crystal & symmetry & system & theory & atomic volume [Å³/atom] \\
\hline
W2Mo & #69 & -1.5% uniaxial strain along [100] & EAM (force field) & 16 \\
HfMoFe2Sb2 & #160 & +1.5% biaxial strain in the (0001) plane & GGA-PBEsol & 17 \\